With DFT-r2SCAN, we obtain for RbBe2PS (Amm2) a D_calc of 2.78 g cm⁻³ and a ΔE vs. competing phases of 37 meV atom⁻¹.

With DFT-PBE, we obtain for Y2CoCu (Fm-3m) a D_calc of 6.28 g cm⁻³, a ΔE vs. competing phases of 55 meV atom⁻¹, a cohesive energy of the solid of 4.41 eV per atom and a total DOS at the Fermi energy of 0.72 per eV per atom.

With DFT-r2SCAN, we obtain for vanadium dioxyfluoride (Cmcm) a D_calc of 3.39 g cm⁻³, a ΔE vs. competing phases of 38 meV atom⁻¹ and a cohesive energy of the solid of 5.41 eV per atom.

Calculations on La3Fe2Ti2O12 (R3) with DFT-r2SCAN yield a D_calc of 5.63 g cm⁻³, a ΔE vs. competing phases of 100 meV atom⁻¹ and a cohesive energy of the solid of 6.36 eV per atom.

Calculations on Ru4Pt5Pb (Cmmm) with DFT-PBE yield a D_calc of 16.76 g cm⁻³, a ΔE vs. competing phases of 49 meV atom⁻¹, a cohesive energy of the solid of 5.76 eV per atom and a total DOS at the Fermi energy of 0.76 per eV per atom.

Calculations on thorium nitride bromide (P4/nmm) with r2SCAN+rVV10 yield a D_calc of 8.52 g cm⁻³, a ΔE vs. competing phases of -339 meV atom⁻¹ and a cohesive energy of the solid of 6.48 eV per atom.

Calculations on LiTi2AsTe2 (R-3m) with r2SCAN+rVV10 yield a D_calc of 5.78 g cm⁻³, a ΔE vs. competing phases of 6 meV atom⁻¹, a cohesive energy of the solid of 4.27 eV per atom and a total DOS at the Fermi energy of 0.39 per eV per atom.

Calculations on YNiAl5Si (R3m) with DFT-PBE yield a D_calc of 3.40 g cm⁻³, a ΔE vs. competing phases of 125 meV atom⁻¹, a cohesive energy of the solid of 4.16 eV per atom and a total DOS at the Fermi energy of 0.36 per eV per atom.

Calculations on Cs2Cd3Te4 (P42/mcm) with r2SCAN+rVV10 yield a D_calc of 5.49 g cm⁻³, a ΔE vs. competing phases of 20 meV atom⁻¹ and a cohesive energy of the solid of 2.58 eV per atom. Measurements on Cs2Cd3Te4 (phase not stated) find a density of 5.54 g/cm³.

Calculations on Li2Y2MoO5 (P-1) with DFT-r2SCAN yield a D_calc of 5.34 g cm⁻³ and a cohesive energy of the solid of 5.75 eV per atom.

With DFT-PBE, we obtain for wurtzite-derived Zn3WN4 a D_calc of 7.22 g cm⁻³, a ΔE vs. competing phases of -100 meV atom⁻¹ and a cohesive energy of the solid of 4.35 eV per atom.

With DFT-r2SCAN, we obtain for AgBe2(BO3)F2 (R32) a D_calc of 4.11 g cm⁻³, a ΔE vs. competing phases of 20 meV atom⁻¹ and a cohesive energy of the solid of 5.58 eV per atom.

Calculations on Li5MnO4 (Aea2) with DFT-r2SCAN yield a D_calc of 2.66 g cm⁻³, a ΔE vs. competing phases of 55 meV atom⁻¹ and a cohesive energy of the solid of 4.26 eV per atom.

Calculations on CsPd2P2 (Cmcm) with DFT-PBEsol yield a D_calc of 5.64 g cm⁻³ and a total DOS at the Fermi energy of 0.28 per eV per atom.

With r2SCAN+rVV10, we obtain for WN2 (Pmmn) a D_calc of 9.50 g cm⁻³, a ΔE vs. competing phases of 258 meV atom⁻¹ and a cohesive energy of the solid of 6.26 eV per atom. As measured, WN2 (hexagonal) has a density of 7700 kg/m³.

With r2SCAN+rVV10, we obtain for TaMoTe4 (P-62m) a D_calc of 8.30 g cm⁻³, a ΔE vs. competing phases of 28 meV atom⁻¹, a cohesive energy of the solid of 4.40 eV per atom and a total DOS at the Fermi energy of 0.61 per eV per atom.